First-principles data

α-BiB3O6, (100) biaxial strain, ε = +2.25%; mBJ (remark: doubtful); harmonic mean of the directional hole effective masses 1.520 mₑ
orthorhombic ZrSi (Pnma, orthorhombic), in the TiSi lattice; LAK; calculated energy gap 0.00 eV [lab value: unstrained ZrSi (B27, Pnma): band gap 0 eV (metallic, no gap)]
hexagonal HfCdRb2Te4 (P-6m2, hexagonal); DFT-PBE; ΔHf -0.54 eV atom⁻¹
orthorhombic Sn2GeSiO8 (Imm2, orthorhombic), (001) biaxial strain, ε = -1.2%; DFT-PBE; average electron effective mass 0.22 mₑ